Simulation summary

DFT-r2SCAN predicts that a tetragonal Mn<sub>2</sub>Pd<sub>3</sub>(001) slab (I4/mmm) has an adsorption energy of whole O2 in r2SCAN of -0.63 eV.